Simulation summary

compound & system & theory & remark & result \\
\hline
OH-terminated amorphous SiO2 (4.1 OH nm⁻²) & reaction O-[C3H9Si]* + WF6 → O-WF5* + [C3H9Si]F at a full inhibitor layer of (dimethylamino)trimethylsilane (bound by SiMe3(NMe2) + H* → SiC3H9* + C2H7N; 2.8 per nm²), less one molecule per cell,, A = 1.45 nm², P = 10 Pa & transition-state theory on rev-vdW-DF2//r²SCAN+rVV10 & not checked against measurements; one patch of a glass that a learned potential made; the slab has a lower form; with estimated vibrations & log10(k/s⁻¹) from the adsorbed state at 400 °C -3.4 \\
OH-terminated amorphous Al2O3 (7.2 OH nm⁻²) & reaction O-H* + HfCp2Cl2 → O-Hf(C5H5)Cl2* + CpH (HfCp2Cl2 = dichlorobis(cyclopentadienyl)hafnium), A = 1.11 nm², P = 10 Pa & transition-state theory on ωB97M-V//r²SCAN+rVV10 & r2SCAN+rVV10 missed its lab check on sticking probabilities; one patch of a glass that a learned potential made; the slab has a lower form; with estimated vibrations & log10(k/s⁻¹) from the adsorbed state at 250 °C 1.7 \\
amorphous HfO2 with 6.7 OH per nm² & reaction C3H9Si* + H2O → C3H10OSi + H* at a full inhibitor layer of chlorotrimethylsilane (bound by SiMe3Cl + H* → SiC3H9* + HCl; 2.5 per nm²), 1.19 nm² cell, gas at 10 Pa & transition-state theory on HSE06-D3(BJ)//r²SCAN+rVV10 & r2SCAN+rVV10 missed its lab check on layers' densities and losses; one patch of a glass that a learned potential made; with estimated vibrations & log10(k/s⁻¹) from the adsorbed state at 250 °C -7.1 \\
amorphous Si3N4 with surface densities of 4.3 NH2 and 4.3 NH per nm² & reaction [C6H5S]* + HfCp(NMe2)3 → NMe2* + [C6H5S]Hf(C5H5)(NMe2)2 (HfCp(NMe2)3 = (cyclopentadienyl)tris(dimethylamido)hafnium) at a full inhibitor layer of benzenethiol (bound by PhSH + NH2* → C6H5S* + NH3; 3.4 per nm²), less one molecule per cell,, A = 1.16 nm², P = 10 Pa & transition-state theory on optB88-vdW//r²SCAN+rVV10 & not checked against measurements; from a constrained structure, not a true saddle; its edge-sharing tetrahedra may be unusually reactive; one patch of a glass that a learned potential made; the slab has a lower form; with estimated vibrations & log10(k/s⁻¹) from the adsorbed state at 250 °C -30.4 \\